Calculated properties

| Compound | Symmetry | System | Theory | Result | measured |
|---|---|---|---|---|---|
| Ni3RuSi4 | Pm | (010) surface, no spin | r²SCAN | γ_surf 1.97 J/m2 | - |
| NaAsS2 | P21/c | - | r²SCAN | electron DOS mass 0.86 m₀; density of states effective mass of holes m_dh 1.60 m₀; smallest splitting between the lowest and next conduction bands near the conduction band minimum 1.48 eV; lightest principal electron mass 0.28 m₀; electron effective mass in the heaviest direction 2.52 m₀; absolute CBM offset between spin channels 0.00 eV | - |
| In3Mg2Zr | Cmmm, #65 | - | r²SCAN | net spin moment 0.00 Bohr magnetons per atom | - |
| α-GeTe | R3m | - | r2SCAN+D4 | density ρ 5.94 g/cc; formation energy with respect to competing phases 20 meV/atom | density 6.14 g/cm³ |